Calculated properties

r2SCAN on r2SCAN+rVV10 geometries gives a free-standing (001) film of 4 cation layers cut from tetragonal (P42/nmc) HfO2 (indexed on a 3.6 × 3.6 × 5.2 Å cell, with 2 × (O replaced by 2 F) on each face per 25 Å² cell) (remark: not checked against measurements; the film left that phase as it relaxed, and what it became depends on the search) an area-normalized excess energy ΔE/2A (average of both faces, relative to the crystal and free HF and H2O at 0 K) of -1.607 J/m² and an excess energy over the bulk monoclinic (P21/c) polymorph and free HF and H2O molecules at 0 K of -489.9 meV per cation.

r2SCAN on r2SCAN+rVV10 geometries predicts that a freestanding (001)-oriented ZrO2 thin film 2 cation layers thick, cut from the ferroelectric orthorhombic Pca2_1 phase (polar along c, each face carrying 2 H2O per 27 Å² surface cell) (remark: not checked against measurements; includes the effect of the field from its faces' net charge; it may have no barrier to the lower form; only metastable) has a slab energy in excess of the bulk crystal and free H2O at 0 K, divided by the total area of both surfaces of -0.115 J/m² and an energy with respect to the bulk monoclinic (P21/c) phase and isolated H2O at 0 K of -45.5 meV per cation.

r2SCAN on r2SCAN+rVV10 geometries predicts that a free-standing (0001) film of 6 cation layers cut from wurtzite (P63mc) AlN (2×2 cell, with 1 × (NH2⁻ added on the positive face and H⁺ added on the negative face) per 33 Å² cell) (remark: not checked against measurements; unsure, as the film's gap is nearly or fully closed in r2SCAN+rVV10; without spin, though a triplet is lower in r2SCAN+rVV10; includes the effect of the field from its faces' net charge; it may have no barrier to the lower form; only metastable) has a slab energy in excess of the bulk crystal and free NH3 at 0 K, divided by the total area of both surfaces of 2.552 J/m² and a 0 K formation energy E_form relative to wurtzite bulk (P63mc) and NH3(g) of 442.3 meV per cation.

PBEsol on r2SCAN+rVV10 geometries predicts that an unsupported w-GaN(0001) film (P6_3mc, 6 cation layers) (2×2 supercell, 1 F⁻ adsorbed on the positive surface and as many H⁺ on the negative surface per 35 Å² cell) (remark: not checked against measurements; the relaxation didn't fully converge; unsure, as the film's gap is nearly or fully closed in r2SCAN+rVV10; without spin, though a triplet is lower in r2SCAN+rVV10; includes the effect of the field from its faces' net charge; it may have no barrier to the lower form; only metastable) has a slab energy in excess of the bulk crystal and free HF at 0 K, divided by the total area of both surfaces of 1.943 J/m², a 0 K formation energy E_form relative to wurtzite bulk (P63mc) and HF(g) of 355.1 meV per cation and a ΔE per surface charge pair added by HF uptake, vs. the bare slab (negative if favorable) of -5.004 eV.

PBEsol on r2SCAN+rVV10 geometries gives a free-standing (011) film of 8 cation layers cut from polar orthorhombic (Pca21) Hf0.5Zr0.5O2 (polar axis c, Hf and Zr in alternate planes, bare) (remark: not checked against measurements; includes the effect of the field from its faces' net charge; it may have no barrier to the lower form; only metastable) a surface excess energy per unit area relative to the parent crystal, averaged over both sides of 1.652 J/m² and a total energy relative to the bulk m-phase (P21/c) of 538.3 meV per cation.